Calculated properties

formula & space group & theory & remark & energy of mixing from Li4ZnN2 and Li4CdN2 in the R-3m structure [meV/atom] \\
\hline
monoclinic Li$_8$ZnCdN$_4$ & P2/m, monoclinic & DFT (LDA) & doubtful: it includes the strain energy of another functional's geometry & 7.162 \\